Calculations on the (10-10) surface of Mn3Rh2Pt [P-3m1] (11.1 Å film) with DFT-PBEsol yield a workfunction of 4.4 eV.
Calculations on the (10-10) surface of Rh2Ga2Ge [P-3m1] (7.2 Å film) with DFT-r2SCAN yield a workfunction of 4.6 eV.
Calculations on Cu at the Rh position in cubic RhPd₇ [Fm3̄m] (1 in 4) with DFT-r2SCAN (remark: doubtful: a missing or small moment may come from starting with too little spin, or none) yield a total magnetization of the cell of 0.050 Bohr magnetons and a maximum spin magnetic moment on a single atom of 0.005 Bohr magnetons.
Calculations on a neutral Nb vacancy (next to 4 Mo and 4 Nb) in tetragonal Nb₃Mo [P4/mmm] (32-atom cell, Mo-rich) with DFT-HSE06 (remark: doubtful: it includes the strain energy of another functional's geometry) yield a defect formation energy of 3.6 eV.
Calculations on eta-Ti3N2 [R-3m] with mTASK yield a DOS within ~0.2 eV of E_F of 0.310 states/eV per atom.
Calculations on a (110)-oriented surface of tetragonal Ti₂V₂Mn [I4/mmm] (4.3 Å film) with DFT-PBEsol yield a workfunction of 4.4 eV.
Calculations on tetragonal Fe₈Si [I4/mmm] with DFT-r2SCAN (remark: doubtful: it relaxed to a cell whose proportions differ from the given one's by over 8%) yield a DOS within ~0.2 eV of E_F of 0.612 states/eV per atom, a spin polarisation of the electronic states near the Fermi level of -42.50 % and a maximum spin magnetic moment on a single atom of 2.774 Bohr magnetons.
Calculations on a neutral Te vacancy in tetragonal Ti₅Te₄ [I4/m] (27-atom cell) with revTPSS yield a DOS within ~0.4 eV of E_F of 0.999 states/eV per atom.
Calculations on trigonal CsFeS₂O₈ [P3̄] with N12-SX (remark: not the ground state) yield a calculated largest energy gap near the Fermi level of 3.526 eV, a calculated E_LUMO − E_HOMO of 3.031 eV and a maximum spin magnetic moment on a single atom of 4.212 Bohr magnetons.
Calculations on NaBa2O6I [Fm-3m] with DFT (LDA) yield a cell volume per atom of 14 Å³ per atom.
Calculations on a (100)-oriented surface of tetragonal BaAg₄Sb₂ [P4₂/mnm] (12.7 Å film) with vdW-DF3-opt2 yield a DOS within ~0.2 eV of E_F of 0.290 states/eV per atom.
Calculations on a (110)-oriented surface of tetragonal Hf₂MnIr [P4/mmm] (9.0 Å film) with DFT-r2SCAN yield a net magnetization of 0.4 μB per atom.